Simulation summary

Formula, Space group, Functional, Result
Ba2MnIrO6, Fm-3m, r²SCAN+U, magnitude of the Mn spin magnetic moment with spin-orbit coupling 4.12 Bohr magnetons; magnitude of the Ir spin magnetic moment with spin-orbit coupling 1.00 Bohr magnetons; magnitude of the O spin magnetic moment with spin-orbit coupling 0.15 Bohr magnetons; net spin magnetisation including spin-orbit coupling 2.15 μB per formula unit
Ba2Ca2BiAsO, "I4mm, no. 107", r²SCAN+rVV10, number of 5p electrons per barium atom in filled states 6.0; centre of gravity of the occupied Ba 5p states with respect to the top of the valence band -13.40 eV; number of 6s electrons per bismuth atom in filled states 1.8; centre of gravity of the occupied Bi 6s states with respect to the top of the valence band -9.76 eV; number of 6p electrons per bismuth atom in filled states 4.9; centre of gravity of the occupied Bi 6p states with respect to the top of the valence band -1.23 eV